{"formula": "MoNiRh2", "sg": "Pmmn", "xc": "DFT (r2SCAN)", "mean Bader charge (Mo) [e]": 0.98, "mean Bader charge (Ni) [e]": -0.08, "mean Bader charge (Rh) [e]": -0.45}
{"formula": "Cs2RbTl3Cl6", "sg": "C2/m", "xc": "r²SCAN+rVV10", "field gradient Vzz (Cs) [×10²¹ V/m²]": -2.21, "field gradient's asymmetry (Cs)": 0.39, "quadrupole coupling size (Cs) [MHz]": 0.183, "highest NQR line (Cs) [MHz]": 0.039, "field gradient Vzz (Rb) [×10²¹ V/m²]": -2.18, "field gradient's asymmetry (Rb)": 0.46}
{"formula": "Sc2Pt2GeSi3", "sg": "Cm", "xc": "DFT (r2SCAN)", "remark": "metallic, and in good metals electrons carry most of the heat", "bulk over shear modulus": 2.13, "longitudinal sound speed [km/s]": 5.25, "transverse sound speed [km/s]": 2.82, "mean sound speed [km/s]": 3.15, "Debye temperature [K]": 370, "minimum lattice thermal conductivity [W/(m K)]": 0.94}
{"formula": "Nb2Ni2Ir", "sg": "P4/mbm", "xc": "DFT (r2SCAN)", "remark": "metallic, and in good metals electrons carry most of the heat", "bulk over shear modulus": 2.15, "longitudinal sound speed [km/s]": 5.92, "transverse sound speed [km/s]": 3.17, "mean sound speed [km/s]": 3.54, "Debye temperature [K]": 437, "minimum lattice thermal conductivity [W/(m K)]": 1.2}
{"formula": "La2PoO2", "sg": "I4/mmm", "xc": "DFT (r2SCAN)", "nearest neighbours (La–O) [Å]": 2.39, "nearest neighbours (La–Po) [Å]": 3.65}
{"formula": "Ba2NpSe2S2", "sg": "I4/mmm", "xc": "r²SCAN+rVV10", "nearest neighbours (Np–S) [Å]": 2.59, "nearest neighbours (Np–Se) [Å]": 2.79, "nearest neighbours (Ba–Se) [Å]": 3.18}
{"formula": "Zr6C3ON2", "sg": "C2/m", "xc": "DFT (r2SCAN)", "field gradient Vzz (O) [×10²¹ V/m²]": -0.67, "field gradient's asymmetry (O)": 0.28, "quadrupole coupling size (O) [MHz]": 0.415, "highest NQR line (O) [MHz]": 0.123, "field gradient Vzz (N) [×10²¹ V/m²]": -0.55, "field gradient's asymmetry (N)": 0.53}
{"formula": "NbPtGa2", "sg": "P4/mmm", "xc": "DFT (r2SCAN)", "colour CIELAB (L*)": 77, "colour CIELAB (a*)": -1, "colour CIELAB (b*)": 3, "colour CIELAB (C*)": 3}
{"formula": "LaCu3Cr4O12", "sg": "Im-3", "xc": "r²SCAN+U", "field gradient's asymmetry (Cr)": 0.00, "quadrupole coupling size (Cr) [MHz]": 3.47, "highest NQR line (Cr) [MHz]": 1.74, "field gradient Vzz (O) [×10²¹ V/m²]": -8.87, "field gradient's asymmetry (O)": 0.63, "quadrupole coupling size (O) [MHz]": 5.49}
{"formula": "CaNi4Ir", "sg": "Cmmm", "xc": "DFT (r2SCAN)", "elastic constant (C11) [GPa]": 199, "elastic constant (C12) [GPa]": 101, "elastic constant (C13) [GPa]": 74.1, "elastic constant (C22) [GPa]": 260, "elastic constant (C23) [GPa]": 124, "elastic constant (C33) [GPa]": 274}
{"formula": "NbCoGa5", "sg": "P4/mmm", "xc": "DFT (r2SCAN)", "permittivity at 633 nm (ε1)": 1.7, "permittivity at 633 nm (ε2)": 20}
{"formula": "Cs3KZn2Cl8", "sg": "P-3m1", "xc": "r²SCAN+rVV10", "electrons per atom (filled shells, Cl 3p)": 5.7, "band centre from the valence band top (filled shells, Cl 3p) [eV]": -1.01}
{"formula": "Hf3Pd2Cu2As4", "sg": "Pm", "xc": "DFT (r2SCAN)", "states at the Fermi level per eV per atom of its element (Hf 5d)": 0.78, "states at the Fermi level per eV per atom of its element (Pd 4d)": 0.24, "states at the Fermi level per eV per atom of its element (Cu 3d)": 0.095, "states at the Fermi level per eV per atom of its element (As 4s)": 0.016, "states at the Fermi level per eV per atom of its element (As 4p)": 0.15}
{"formula": "RhPdAs", "sg": "P-62m", "xc": "DFT (r2SCAN)", "formation energy [eV/atom]": -0.48}
{"formula": "Hg2SiF6", "sg": "P-1", "xc": "r²SCAN+rVV10 shifted to the HSE06 gap", "onset of direct absorption at 1 per μm [eV]": 4.10, "calculated onset above band gap [eV]": 0.00, "onset of direct absorption at 10 per μm [eV]": 4.22, "direct absorption at 589 nm [per μm]": 0.00, "efficiency of an ideal solar cell 0.5 μm thick by direct absorption [%]": 0.0}
{"formula": "Ag2MgP2S6", "sg": "C2/c", "xc": "DFT (r2SCAN)", "mean Bader charge (Ag) [e]": 0.43, "mean Bader charge (Mg) [e]": 1.70, "mean Bader charge (P) [e]": 1.24, "mean Bader charge (S) [e]": -0.84}
{"formula": "ErPt2Si", "sg": "Pnma", "xc": "DFT (r2SCAN)", "reflectance (450 nm) [%]": 48, "reflectance (550 nm) [%]": 49, "reflectance (633 nm) [%]": 51, "reflectance (650 nm) [%]": 50}
{"formula": "Ge(SH)2S", "sg": "Imm2", "xc": "r²SCAN+rVV10", "formation energy [eV/atom]": -0.26}
{"formula": "Sc3N2", "sg": "R-3m", "xc": "DFT (r2SCAN)", "formation energy [eV/atom]": -1.74}
{"formula": "C13H4O2S5", "sg": "P-1", "xc": "r²SCAN+rVV10", "electron mass (at 6° from the normal to the bc plane) [m_e]": 2.4, "electron mass (at 13° from c) [m_e]": 7.0, "electron mass (at 23° from b) [m_e]": 12}
{"formula": "Fe3Pd2Pt2", "sg": "C2/m", "xc": "DFT (r2SCAN)", "plasma frequency [eV]": 4.77, "rms Fermi velocity [×10⁵ m/s]": 4.39, "resistivity times mean free path [×10⁻¹⁶ Ω m²]": 12.7, "lowest plasma frequency [eV]": 4.65, "highest plasma frequency [eV]": 4.89, "resistivity times mean free path along best axis [×10⁻¹⁶ Ω m²]": 10.8}
{"formula": "CaFeCoC2", "sg": "I-4m2", "xc": "DFT (r2SCAN)", "electrons per atom (filled shells, Fe 3d)": 6.8, "band centre from the Fermi level (filled shells, Fe 3d) [eV]": -2.57, "electrons per atom (filled shells, Co 3d)": 7.8, "band centre from the Fermi level (filled shells, Co 3d) [eV]": -2.74, "electrons per atom (filled shells, C 2p)": 3.5, "band centre from the Fermi level (filled shells, C 2p) [eV]": -4.70}
{"formula": "Zr5Ga2Bi", "sg": "I4/mcm", "xc": "DFT (r2SCAN)", "formation energy [eV/atom]": -0.56}
{"formula": "Ni2Sn3", "sg": "P63/mmc", "xc": "DFT (r2SCAN)", "mean Bader charge (Ni) [e]": -0.48, "mean Bader charge (Sn) [e]": 0.32}